First-principles data

Q: What does r2SCAN give for Ni9ZnBi2 (P4/mmm) (on the lattice of Ni9ZnSb2)?
A: The near-Fermi-level density of states (DOS, window half-width ≈ 0.4 eV) is 0.568 states/eV per atom, the spin polarization near EF is -18.86 %, the Hill shear modulus is 83.97 GPa, the Hill Young's modulus EH is 223.2 GPa, the elastic constant C11 is 315.5 GPa and the elastic constant C12 is 165.3 GPa.